DFT results

With r2SCAN+rVV10, we obtain for MoO2Cl2 adsorbed on a full inhibitor layer of butanethiol (bound by BuSH → C4H9S* + ½ H2; 6.5 per nm²), less one molecule per cell, on clean (110) surface of NiAl (simulation cell cross-section 0.92 nm²) (remark: it binds more strongly between the inhibitors; the adsorbed precursor is ionized, so this holds only at about one per cell; the reference layer relaxed to a lower form) a minimum O(molecule)–H(inhibitor) distance of 2.36 Å, a h(Mo) of the precursor above the uppermost heavy atom of the unperturbed layer of 0.9 Å and an adsorbate net charge from Bader analysis of -0.41 e.
Calculations on Mo(CO)6 adsorbed on a full inhibitor layer of ethanethiol (bound by EtSH → C2H5S* + ½ H2; 5.0 per nm²) on clean (100) surface of TiN (simulation cell cross-section 1.78 nm²) with r2SCAN+rVV10 (remark: its electronic state is in doubt) yield a minimum O(molecule)–H(inhibitor) distance of 2.55 Å, a h(Mo) of the precursor above the uppermost heavy atom of the unperturbed layer of 3.0 Å and an adsorbate net charge from Bader analysis of -0.02 e.
Calculations on tricarbonyl(trimethylenemethane)ruthenium adsorbed on a full inhibitor layer of benzenethiol (bound by PhSH → C6H5S* + ½ H2; 1.9 per nm²) on bare Ru(0001) (1.57 nm² cell) with r2SCAN+rVV10 yield a minimum O(molecule)–H(inhibitor) distance of 2.58 Å, a h(Ru) of the precursor above the uppermost heavy atom of the unperturbed layer of 3.7 Å and an adsorbate net charge from Bader analysis of -0.02 e.
Calculations on Mo(CO)6 adsorbed on a full inhibitor layer of hexanethiol (bound by HexSH → C6H13S* + ½ H2; 5.9 per nm²) on clean Mo(110) (simulation cell cross-section 1.54 nm²) with r2SCAN+rVV10 yield a minimum O(molecule)–H(inhibitor) distance of 2.60 Å, a h(Mo) of the precursor above the uppermost heavy atom of the unperturbed layer of 3.9 Å and an adsorbate net charge from Bader analysis of -0.08 e.
With r2SCAN+rVV10, we obtain for tricarbonyl(trimethylenemethane)ruthenium adsorbed on a full inhibitor layer of acetic acid (bound by AcOH → C2H3O2* + ½ H2; 7.2 per nm²) on bare Pt(111) (1.67 nm² cell) a minimum O(molecule)–H(inhibitor) distance of 2.69 Å, a h(Ru) of the precursor above the uppermost heavy atom of the unperturbed layer of 4.1 Å and an adsorbate net charge from Bader analysis of -0.02 e.
Calculations on RuO4 adsorbed on a full inhibitor layer of thiophene (bound by thiophene → C4H3S* + ½ H2; 4.7 per nm²) on bare Cu(111) (1.48 nm² cell) with r2SCAN+rVV10 (remark: it binds more strongly between the inhibitors; the adsorbed precursor is ionized, so this holds only at about one per cell) yield a minimum O(molecule)–H(inhibitor) distance of 2.25 Å, a h(Ru) of the precursor above the uppermost heavy atom of the unperturbed layer of 2.5 Å and an adsorbate net charge from Bader analysis of -0.57 e.
Calculations on tricarbonyl(trimethylenemethane)ruthenium adsorbed on a full inhibitor layer of butylphosphonic acid (bound by BuPO3H2 → PC4H10O3* + ½ H2; 5.4 per nm²) on clean Co(0001) (simulation cell cross-section 1.47 nm²) with r2SCAN+rVV10 yield a minimum O(molecule)–H(inhibitor) distance of 2.60 Å, a h(Ru) of the precursor above the uppermost heavy atom of the unperturbed layer of 3.6 Å and an adsorbate net charge from Bader analysis of -0.01 e.